crystal & space group & theory & formation energy from the elements [eV per atom] \\
\hline
Ba3Rh2O9 & P63/mmc & r2SCAN meta-GGA & -1.76 \\
triclinic Cu2Mo4O13 & P-1, no. 2 & r2SCAN meta-GGA & -1.81 \\